{"compound": "a free-standing (-111) film of 3 cation layers cut from monoclinic (P21/c) ZrO2", "system": "bare", "method": "HSE06 on r²SCAN+rVV10 geometries", "remark": "this method missed its lab check; the k-mesh can miss a band edge", "ionization energy (IE) from the bulk VBM to the mean vacuum level of the two faces [eV]": 7.84}
{"compound": "freestanding (111)-oriented HfO2 thin film 5 cation layers thick, cut from the ferroelectric orthorhombic Pca2_1 phase", "system": "polar c axis, coverage of 6 H2O per 45 Å² on each face", "method": "r²SCAN+rVV10", "remark": "the same calculation in HSE06 missed its lab check; some molecules are loosely bound and turn easily; sensitive to the arrangement of H; the k-mesh can miss a band edge", "ionisation potential from the bulk valence band maximum at the positively polarised face [eV]": 4.92, "IE from the bulk valence band edge (P⁻ face) [eV]": 7.96}
{"compound": "unsupported (110) nanosheet comprising 8 cationic layers of m-Hf0.5Zr0.5O2 (P21/c)", "system": "alternating Hf and Zr planes, +1.5% biaxial strain, clean surfaces", "method": "r²SCAN+rVV10", "remark": "not checked against measurements; the k-mesh can miss a band edge", "depth of the valence band maximum below the higher of the two surface vacuum levels [eV]": 6.06, "ionisation energy on the lower-vacuum-level side [eV]": 6.03, "EA (higher-vacuum-level surface) [eV]": 1.88, "electron affinity of the surface with the lower vacuum level [eV]": 1.84, "computed electronic band gap (counting any surface states) [eV]": 4.2}